Formula, Symmetry, Method, Volume [Å³ per atom]
FePt2CuO4, C2/m, DFT-PBE, 11